Simulation summary

With DFT (PBE), we obtain for Fe17Sm2B3 in R-3m a cell length a of 8.772 Å and a c-axis lattice parameter of 12.49 Å.

Calculations on Ti2MoSe6 in C2/m with rev-vdW-DF2 (remark: doubtful: it includes the strain energy of another functional's geometry) yield a formation energy from the elements of -0.89 eV/atom.

Calculations on NbAg3S2Te2 in Cmm2 with DFT (PBE) (remark: doubtful: so small a gap may close between the k-points) yield a calculated bandgap energy of 0.04 eV.

With GFN1-xTB (tight binding), we obtain for MoWSe4 in P-3m1 a modulus of rigidity (Hill average) of 30.20 GPa, an isotropic Young's modulus in the Voigt–Reuss–Hill (VRH) scheme of 75.29 GPa, a C11 of 154.2 GPa, a C12 of 25.58 GPa and a C13 of 10.27 GPa.

With DFT (LDA), we obtain for δ2-MoN (+4.5% [11-20]/[0001] shear strain) an electronic density of states near the Fermi level (within about 0.2 eV) of 0.462 states/eV per atom, a Fermi-surface average of vF of 6.921 10⁵ m/s, a strain energy per atom of 19.16 meV/atom and a tangential stress of 13.85 GPa.

With rev-vdW-DF2, we obtain for hexagonal GeSb2Te4 an electronic density of states near the Fermi level (within about 0.2 eV) of 0.307 states/eV per atom.

With DFT (r2SCAN), we obtain for CoRu3Si8 in Pm-3m a calculated bandgap energy of 0.00 eV.

Calculations on Ni7FeCo6 in P4/mmm with DFT (PBE) yield a magnetic moment per atom of 1.26 μ_B/atom.